Simulation summary

Task: estimate the PET-MAD-S 1.6 (machine-learned potential) result for CdMgRb2As2 [P-4m2, No. 115].
Answer: lowest optical-branch frequency at the BZ center (negative for an imaginary mode) 68.65 cm⁻¹, lattice thermal conductivity (κxx + κyy + κzz)/3 at 300 K 2.319 W m⁻¹ K⁻¹, phonon thermal conductivity κph in the plane normal to c at 300 K 2.940 W m⁻¹ K⁻¹, c-axis lattice thermal conductivity at 300 K 1.079 W m⁻¹ K⁻¹ and mean phonon thermal conductivity κph at 300 K, excluding phonon-isotope scattering 2.335 W m⁻¹ K⁻¹

Task: estimate the MACE-MPA-0 (machine-learned potential) result for AgZrHf [P4/nmm, No. 129].
Answer: lowest optical-branch frequency at the BZ center (negative for an imaginary mode) 62.43 cm⁻¹